Calculated properties

- clean Ru(0001), B atom (in B2H5; bonded to 3 H and B, and to 3 Ru of the surface) of reacted B2H6 (split into B2H5 (on Ru) and H (on Ru)), adsorption density 0.99 nm⁻²: RPBE ΔSCF on r2SCAN+rVV10 geometries (remark: not checked against measurements; other products may be lower) core-level B 1s binding-energy shift (relative to B bonded to 4 H and B in gaseous B2H6, after adding the adsorbate-free surface's work function) -2.74 eV
- migration of the O atom deeper into NbSi2 at its Si-terminated (10-12) surface, initial state: most stable surface site, final state: most stable subsurface site down to 2.15 Å, moving atom: the most weakly adsorbed of 5 O per cell (4.9 nm⁻²), others remain adsorbed: rev-vdW-DF2 (remark: not checked against measurements; a lower route may have been missed; the saddle leads to a state with another adatom moved) overall barrier (without zero-point energy) 1.89 eV, zero-point correction to the barrier -0.03 eV, rate prefactor (300 °C) 6.9e+12 s⁻¹
- W(110)/monoclinic HfO2(010)/W(110) with an excess of 5.6 O atoms nm⁻², N on O's site (1.7 Å into the monoclinic HfO2(010) from the electrode's outer plane; nearest its centre are N at 0.0 Å, W at 2.0 Å and W at 2.1 Å) in a stack: PBEsol on r2SCAN geometries (remark: atoms' shifts narrowly missed their lab check; one small model of the interface) initial-state O 1s binding-energy shift caused by the defect (one atom 3.7 Å from the defect's centre) -0.06 eV
- interstitial Sb atom in organosilicate glass (SiCOH) with CH3:Si = 1:1, in charge state +1, EF = (E_VBM + E_CBM)/2, averaged over the most favourable site per cell: HSE06 on r2SCAN geometries (remark: not checked against measurements; the glass is a bond-switching model) solution energy (against a free Sb atom) 0.48 eV
- Si (space group Fd-3m, cubic), ordered alloy formed by replacing 1 out of every 16 Si atoms with Se, neutral Si15Se supercell, space group F-43m: DFT-PBEsol mean lattice constant a (of the host's cell) 5.456 Å
- one Ir adatom on the Cu(110) surface biaxially compressed by 3%: r2SCAN+rVV10 (remark: this method missed its lab check on metal adatoms; the adatom is metastable, as it's lower once it enters or rearranges the surface; the adatom is partly embedded, or the surface buckles under it) adsorption energy from the free atom (negative if bound) -5.893 eV
- Si2N2O, recoiling O atom, sinoite structure, axes c < b < a, bonded to 2 Si, 200-atom cell at 0 K, kicked along [-0.25 0.08 -1], 75° from pointing at a bonded neighbour, on a line that passes 0.5 Å from the Si atom 4.8 Å ahead: r2SCAN molecular dynamics farthest excursion of the struck atom (after a recoil of 9.95 eV) 2.00 Å, farthest excursion of the struck atom (after a recoil of 10.9 eV) 2.55 Å, farthest excursion of the struck atom (after a recoil of 11.9 eV) 2.88 Å
- monoclinic HfO2(-111) hydroxylated to 2.3 bridged and 2.3 terminal OH groups/nm², surface Hf atom (bonded to 6 O, and to Cl of the adsorbate; 1.6 Å below the adsorbate-free surface's top heavy atom; one of 2 alike) beside the adsorbed product of the step O-H* + SiCl4 → O-SiCl3* + HCl, adsorption density 0.76 nm⁻²: r2SCAN ΔSCF on r2SCAN+rVV10 geometries (remark: its lab check passed, but had no case like this; the product may have lower forms; less sure for a transition metal in a compound) core-level Hf 4f7/2 binding-energy shift (relative to the substrate's own line) 0.25 eV, initial-state part of the Hf 4f7/2 shift (relative to the substrate's own line) 0.16 eV, final-state (screening) part of the Hf 4f7/2 shift (relative to the substrate's own line) 0.09 eV